DFT results

NbCrGaC (11-20) surface in P63mc, thickness t = 7.5 Å / HSE06 (remark: doubtful: the cells may be in different spin or electronic states, so their differences needn't come from the stated change) / work function: 3.7 eV
Fe3Co2Pt4 (001) surface in C2/m, thickness t = 15.0 Å / r2SCAN / work function: 4.4 eV
Y2Ni2Cu3 in C2/m, (100) surface, 4.4 Å film / r2SCAN / work function: 3.0 eV
ScRhPtIn (100) surface in I-4m2, thickness t = 10.7 Å / optB88-vdW / work function: 4.2 eV